When GePb2C3 (No. 156) is calculated with rev-vdW-DF2, the E_f is 1.0 eV/atom. We ran PET-MAD-S 1.6 (machine-learned potential) on In4BN3As2 (No. 160) and found that its E_f is 0.3 eV/atom. We ran DFT-LDA on yttrium scandium nitride (Y3Sc4N7) (No. 12) (remark: doubtful: it includes the strain energy of another functional's geometry) and found that its E_f is -2.4 eV/atom. When chromium germanide (Cr3Ge2) (No. 187) is calculated with DFT-LDA, the E_f is 0.0 eV/atom. When TiVCN (No. 160) is calculated with DFT-LDA, the E_f is -1.5 eV/atom. We ran rev-vdW-DF2 on Ge2BiInTe5 (No. 160) and found that its E_f is -0.2 eV/atom. We ran PET-OMAD-S (machine-learned potential) on W4PI (No. 99) (remark: doubtful: it includes the strain energy of another functional's geometry) and found that its E_f is 0.2 eV/atom. When ordered ZnS0.8Se0.2 (No. 119) is calculated with DFT (PBEsol), the E_f is -0.8 eV/atom. We ran DFT-LDA on ordered SnS1.5Se0.5 (No. 156) (remark: doubtful: it includes the strain energy of another functional's geometry) and found that its E_f is -0.5 eV/atom. When the Mo-Ru compound Mo7Ru (No. 229) is calculated with SevenNet-l3i5 (machine-learned potential), the E_f is 0.0 eV/atom. We ran DFT (PBE) on NiMn3Te4 (C2/m) and found that its E_f is -0.1 eV/atom. We ran DFT (PBEsol) on In4Ga2Sb3As3 (No. 8) (remark: doubtful: it includes the strain energy of another functional's geometry) and found that its E_f is -0.1 eV/atom. When ordered Hf0.2Ti0.8N (No. 87) is calculated with DFT (PBEsol) (remark: doubtful: it includes the strain energy of another functional's geometry), the E_f is -2.0 eV/atom. When praseodymium nickel arsenide (Pr2NiAs2) (No. 194) is calculated with DFT (PBE), the E_f is -1.2 eV/atom. We ran PET-MAD-S 1.6 (machine-learned potential) on GeSc2Se2Te2 (No. 119) and found that its E_f is -1.1 eV/atom. When TiTaSi4 (Pmma) is calculated with r2SCAN meta-GGA (remark: doubtful: it includes the strain energy of another functional's geometry), the E_f is -0.4 eV/atom.